According to LAK on r²SCAN geometries, an O atom (bonded to 1 In and 2 Ga at 1.96 to 2.22 Å) in amorphous indium gallium zinc oxide with an atomic ratio of In:Ga:Zn = 1:4:1 (quenched, defect-free, sample ID 1) (remark: such values missed their lab check; a learned potential made the glass) has a quadrupole coupling C_Q of ¹⁷O of 4.03 MHz.
At the ωB97M-V with measured sublimation enthalpies level, the reaction Mo(acac)3(g) + 6 O3(g) → Mo(s) + 9 CO2(g) + 6 CO(g) + 21/2 H2(g) (acac: acetylacetonate) (remark: this method missed its lab check) shows a reaction enthalpy at 298 K of -41.22 eV.
At the r²SCAN ΔSCF level, the Bi-F pair (Bi_Si–F_i) in diamond cubic Si (charge 0, atom: F with 1 Si at 1.73 Å, part of the defect) (remark: such values missed their lab check, which had only other elements; one k-point can split like atoms by about 0.3 eV) shows a core-level F 1s binding-energy shift (relative to interstitial F at charge +1) of -3.29 eV, an initial-state part of the F 1s shift (relative to interstitial F at charge +1) of -2.78 eV and a final-state (screening) part of the F 1s shift (relative to interstitial F at charge +1) of -0.51 eV.
According to r²SCAN+rVV10, AlMe2(OiPr) adsorbed on bare monoclinic HfO2(-111) (coverage 0.76 per nm², intact) (remark: not checked against measurements; counts from the monomer, though the vapour can be largely dimers) has an adsorption energy (negative if bound) of -3.51 eV.
According to scalar-relativistic r²SCAN, a single gas-phase pair of neutral Br and Sb atoms (unrestricted formalism, lowest electronic state obtained) has a net number of unpaired spins (0.7 Å apart) of 2, a net number of unpaired spins (0.8 Å apart) of 2, a net number of unpaired spins (0.9 Å apart) of 2, a net number of unpaired spins (1 Å apart) of 2, a net number of unpaired spins (1.1 Å apart) of 2 and a net number of unpaired spins (1.2 Å apart) of 2.
At the HSE level, Si at the In position (Si_In) in bixbyite In2O3 (lattice site of multiplicity 8 and Wyckoff letter a, bonded to 6 O, bond lengths averaging 2.18 Å) (remark: a further charge may be stable; this method missed its lab check) shows a highest stable charge of 1 e and a lowest stable charge of 0.00 e.
According to rev-vdW-DF2, gaseous Co2(CO)8 (from the crystal with space group P21/m, 4 formula units per primitive cell) has a dipole moment of 1.11 D, a lowest harmonic wavenumber of 27 cm-1, a mean Co-C bond length of 1.855 Å and a mean bridged Co-Co distance of 2.518 Å.
At the detailed balance with unit sticking on r²SCAN+rVV10//rev-vdW-DF2 level, SiH3Cl adsorbed on Si-terminated NiSi2(111) (remark: the same calculation in rev-vdW-DF2 missed its lab check on binding energies) shows a log10 of the desorption rate constant in s⁻¹ (200 °C) of 12.3, a log10 of the desorption rate constant in s⁻¹ (300 °C) of 12.7 and a log10 of the desorption rate constant in s⁻¹ (400 °C) of 12.9.
According to ωB97M-V//ωB97X-D3(BJ), gaseous TeO2F (name: fluorodioxotellurium) has a change in the cation's energy on relaxing from the neutral's geometry (the cation is rearranged) of -1.26 eV and a change in the anion's energy on relaxing from the neutral's geometry of -0.40 eV.
According to HSE, wurtzite-type GaN with calcium substituted on 25% and titanium on 25% of the cation sites (stress-free, Ga24Ca12Ti12N48 SQS supercell, one configuration) (remark: not checked against measurements) has a longitudinal sound speed along c at open circuit of 6.88 km/s.
According to LC-ωPBE-D3(BJ)/SMD//B3LYP-D4, the reaction of the HF2⁻ anion with GeCl2(OH)–OGeH3 (model compound for GeO2) that cleaves the Ge–O linkage in water (microsolvated by 3 extra waters, 1 mol/L etchant, associative route, not the most favorable path found) (remark: this method missed its lab check) has a Gibbs energy barrier at 25 °C (largest rise from the reactants or any minimum reached first) of 41.2 kJ/mol.
At the scalar-relativistic r²SCAN level, a single gas-phase pair of neutral N and Pb atoms (zero of energy at infinitely separated atoms, lowest electronic state obtained) (remark: not checked against measurements) shows an interaction energy (0.2 Å apart) of 9045.6 eV, an interaction energy (0.25 Å apart) of 5634.7 eV, an interaction energy (0.3 Å apart) of 3669.7 eV, an interaction energy (0.35 Å apart) of 2478.7 eV, an interaction energy (0.4 Å apart) of 1739.4 eV and an interaction energy (0.45 Å apart) of 1257.3 eV.
According to r²SCAN+rVV10, the etch step (*Ge)2(*GeH)GeH + HBr(g) → (*Ge)2GeHBr + *GeH2 (HBr breaking the Ge-Ge dimer bond) on Ge(100)-(2×1), with one H on each dimer atom (1.28 nm² cell) (remark: its k-points omit Γ, so the gap may be too wide) has a highest occupied level of the slab (before the step, relative to vacuum) of -4.92 eV and a lowest unoccupied level of the slab (before the step, relative to vacuum) of -3.54 eV.
At the LDA level, the H-WSTe/MoSe2 van der Waals bilayer (AbA CaC, upper layer ordered S-W-Te from the interface) (stacking order: bottom → top, anions: uppercase, in-plane lattices: strained to match) (remark: not checked against measurements) shows a valence band maximum relative to the vacuum above of -3.786 eV and a conduction band minimum relative to the vacuum above of -3.314 eV.
According to binary-encounter-Bethe (BEB) theory on Hartree-Fock orbitals with an ωB97M-V threshold, gaseous Ni(PF3) (name: (trifluorophosphine)nickel) (remark: not checked against measurements; its ionization threshold is unsure; Hartree-Fock's electronic state may differ from DFT's) has an electron-impact ionization rate coefficient (Maxwellian electrons, kT = 2 eV) of 2.7e-16 m³/s, an electron-impact ionization rate coefficient (Maxwellian electrons, kT = 3 eV) of 1.7e-15 m³/s, an electron-impact ionization rate coefficient (Maxwellian electrons, kT = 5 eV) of 9.2e-15 m³/s and an electron-impact ionization rate coefficient (Maxwellian electrons, kT = 10 eV) of 4.8e-14 m³/s.
At the r²SCAN level, a Ga atom (bonded to 4 O; 3.11 Å from the defect) at an O vacancy (charge +2; the missing O was bonded to 2 In and 2 Zn; nearest metals Zn at 2.2 Å, Zn at 2.7 Å, In at 2.9 Å, Ga at 3.1 Å and Ga at 3.1 Å) in amorphous indium gallium zinc oxide with an atomic ratio of In:Ga:Zn = 3:1:1 (remark: not checked against measurements; a learned potential made the glass; without the cell's charged background, about 0.2 eV higher per unit of positive charge; with the core hole its sign may differ) shows an initial-state Ga 1s binding-energy shift (relative to its element's mean in the defect-free film) of 0.05 eV and an initial-state Ga 1s binding-energy shift (relative to the same atom without the defect) of 0.04 eV.